When a 7-layer stack of H-MoTe2 in AbA BcB CaC AbA BcB CaC AbA stacking (sites lettered from the bottom, anions in capitals) is calculated with r²SCAN+rVV10 (remark: not checked against measurements), the contribution of layer 4 from the bottom to the conduction band minimum is 7 %, the contribution of layer 5 from the bottom to the conduction band minimum is 2 %, the contribution of layer 6 from the bottom to the conduction band minimum is 0.00 % and the contribution of layer 7 from the bottom to the conduction band minimum is 0.00 %.
We ran r²SCAN+rVV10 on a van der Waals stack of 7 MoSe2 sheets in the order AbA, BcB, CaC, AbA, BcB, CaC, AbA (sites lettered from the bottom, anions in capitals) (remark: not checked against measurements) and found that its contribution of layer 4 from the bottom to the conduction band minimum is 10 %, its contribution of layer 5 from the bottom to the conduction band minimum is 2 %, its contribution of layer 6 from the bottom to the conduction band minimum is 0.00 % and its contribution of layer 7 from the bottom to the conduction band minimum is 0.00 %.